Simulation summary

Calculations on ordered Sn0.125Si0.875 (space group P3m1) (+1% (0001) biaxial strain) with rSCAN (remark: doubtful: the gap is so narrow that the bands may be crossed or inverted) yield a computed bandgap energy of 0.08 eV.
Calculations on S4Se2VW2 (space group Cm) with GGA-PBE yield a computed bandgap energy of 0.00 eV.
Calculations on AlGaInP3 (space group P3m1) with GW (G0W0 from PBE) yield a computed bandgap energy of 1.85 eV.
Calculations on TiCrAlC (space group P3m1) (P3m1 order with 33% unlike pairs) with r²SCAN yield a computed bandgap energy of 0.00 eV.
With revPBE, we obtain for GeO4Ti (space group Cmmm) a computed bandgap energy of 1.09 eV.
With GW (G0W0 from PBE), we obtain for BiF3 (space group Fm-3m) a computed bandgap energy of 5.74 eV.
Calculations on zuktamrurite (FeP2) (+3% (001) biaxial strain) with HSE yield a computed bandgap energy of 1.75 eV. Experiment gives unstrained FeP2 (C18, Pnnm) a band gap of 0.4 eV.
Calculations on AsGa4N2P (space group P3m1) (+2.25% [0001] uniaxial strain, lateral dimensions fixed) with GGA-PBE yield a computed bandgap energy of 0.00 eV.
With HSE06@PBE, we obtain for wurtzite AlSb a computed bandgap energy of 1.66 eV. Experimentally, AlSb (sphalerite, F-43m) has a band gap of 1.6 eV (298 K).
With PBEsol0, we obtain for MgCdSe2 (space group P3m1) a computed bandgap energy of 2.79 eV.
Calculations on α-CsI3Sn (space group Pm-3m) (uniaxially strained by +2% along [001]) with HSE yield a computed bandgap energy of 0.82 eV.
Calculations on ordered Mg0.5Zn0.5O (space group P3m1) (at 3 gigapascals) with PBEsol+U yield a computed bandgap energy of 2.21 eV. When Mg0.5Zn0.5O (alloy) is measured, the band gap is 4.5 eV (film).
Calculations on c-HfO2 with GW (G0W0 from PBE) yield a computed bandgap energy of 5.49 eV. In experiments on HfO2 (phase not stated), the band gap is 5.65 eV (300 K).
With HSEsol, we obtain for wurtzite OZn (uniaxially strained by -1.2% along [0001]) a computed bandgap energy of 2.34 eV. In the lab, unstrained OZn (P63mc) shows a band gap of 3.35 eV (300 K).
Calculations on α-quartz SiO2 (space group P3121) (+2.4% biaxial strain in the (0001) plane) with GW (G0W0 from PBEsol) yield a computed bandgap energy of 8.74 eV. As measured, unstrained SiO2 (quartz, P3121) has a band gap of 9.0 eV (approximate).
With GGA-PBEsol, we obtain for ordered Sc0.5In0.5N (space group C2/m) a computed bandgap energy of 1.40 eV.